Simulation summary

Ti3Pb (No. 221) was studied in DFT-PBEsol, where its volume per atom equals 17.9 A^3/atom.

Within MGGAC, BaSiBr6 (Fm-3m) is found to have an electron effective mass of 0.60 m₀.

Within r2SCAN+rVV10, LiZrCoPb (No. 131) is found to have a computed E_gap of 0.00 eV.

Si2C3 (No. 12) (uniaxially strained by +2% along [100]) was studied in TASK, where its electron effective mass equals 0.54 m₀.

MnNi7 (No. 229) was studied in DFT-PBEsol, where its net spin moment equals 0.89 μB per atom.

Ba4AsTe2I (I4/mmm) was studied in PET-MAD-S 1.6 (machine-learned potential), where its lowest zone-center optical phonon frequency (negative if imaginary) equals 37.25 cm⁻¹.

InAl3SbAs3 (No. 156) (biaxial ε_∥ = +1%, (0001) plane) was studied in DFT-HSE06, where its volume per atom equals 26.1 A^3/atom.

VWSiC3 (P3m1) was studied in mBEEF, where its DOS within ~0.2 eV of E_F equals 0.415 states/eV per atom.

Within DFT (LDA), Ag2TeCl6 (No. 146) (R3-ordered, unlike-pair fraction 33%) is found to have a hole effective mass (harmonic mean over directions) of 1.167 m₀.

Cu4InGaAl2S8 (No. 38) was studied in M06-HF, where its computed E_gap equals 7.84 eV.

Within DFT-HSE06, SiMnSe4 (No. 12) is found to have a DOS within ~0.2 eV of E_F of 0.072 states/eV per atom, an electron spin polarization in an energy window around E_F of 86.28 % and a highest spin moment of any atom of 3.621 Bohr magnetons.

Within DFT-PBEsol, IrAl2 (No. 225) (uniaxially strained by -2% along [111]) is found to have a DOS within ~0.2 eV of E_F of 0.421 states/eV per atom, an average band velocity magnitude at E_F of 8.403 10⁵ m/s, a strain-induced change in total energy of 3.008 meV atom⁻¹ and a σ_uniaxial (tensile > 0) of -2.756 GPa.

Within r2SCAN+D3(BJ), HfNbSnS6 (No. 162) is found to have a density of 4.994 g/cm^3, an average distance from each atom to its closest neighbor of 2.522 Å, an a-axis length of 6.155 Å and a c-axis lattice parameter of 11.81 Å.

Within DFT-r2SCAN, Cd3Hg2ZnTe6 (No. 8) is found to have an E_f of -0.43 eV/atom.

Within rev-vdW-DF2, PdNiGe2 (No. 11) (uniaxially strained by -2.4% along [001]) is found to have a computed E_gap of 0.00 eV.

Within DFT-PBEsol, Cr2Cu2SbS6 (C2/m) (spins 120° spiral) is found to have a net spin moment of 0.00 μB per atom.

Within HSE06+BSE, SiP2O6F2 (No. 147) is found to have a binding energy of the lowest zero-momentum exciton of 1.411 eV and a n(589 nm) with excitonic effects of 1.605.

Cs2MgPb (No. 63) was studied in PBEsol+D3(BJ) (remark: doubtful: the gap is so narrow that the bands may be crossed or inverted), where its computed minimum direct band gap equals 0.030 eV.

Au8In2SnPbSb4 (No. 65) (under +3% shear between [100] and [010]) was studied in DFT-HSE06, where its DOS within ~0.4 eV of E_F equals 0.378 states/eV per atom, its strain-induced change in total energy equals -0.229 meV atom⁻¹ and its τ_shear equals -0.090 GPa.

Pb4Sn2Te3Se3 (No. 12) was studied in DFT-r2SCAN, where its E_f equals -0.48 eV/atom.

Within DFT-HSE06, In2GaAs3 (Immm) is found to have a computed E_gap of 0.00 eV.

MoPt2Al4 (No. 166) was studied in DFT-r2SCAN, where its density equals 9.041 g/cm^3, its average distance from each atom to its closest neighbor equals 2.543 Å, its a-axis length equals 4.272 Å, its c-axis lattice parameter equals 20.71 Å and its average of the 14 shortest interatomic distances from the Mo site equals 2.819 Å.

Within PBEsol+DMFT, MnRh2Ga (No. 225) is found to have a maximum PM-phase persistent d-shell moment of 3.902 Bohr magnetons and a maximum equal-time d-shell moment of 4.019 Bohr magnetons.

Within PET-MAD-S 1.6 (machine-learned potential), BaCdZn2 (No. 160) is found to have an isotropic shear modulus μ (Hill approximation) of 17.36 GPa, a VRH-averaged elastic modulus E of 45.29 GPa, a C11 of 74.10 GPa, a C12 of 26.60 GPa, a C13 of 21.34 GPa and a C33 of 62.43 GPa.